DFT results

formula	case	functional	remark	¹¹⁵In quadrupolar coupling constant C_Q [MHz]	electric field gradient asymmetry parameter
a-InGaZnO4 (low density, 4.75 g/cc)	In atom (neighbours O at 2.02, 2.05, 2.09, 2.19 and 2.28 Å; nearest metal Ga at 2.93 Å; 3.17 Å from the defect) at interstitial H (charge +1; as a hydroxyl; nearest metals Zn at 2.4 Å, In at 2.5 Å, Zn at 2.8 Å, Zn at 2.9 Å and Ga at 3.2 Å)	HSE06 on r2SCAN geometries	such values missed their lab check, which had only other elements; a learned potential made the glass; includes a lasting rearrangement of the glass	-181	0.88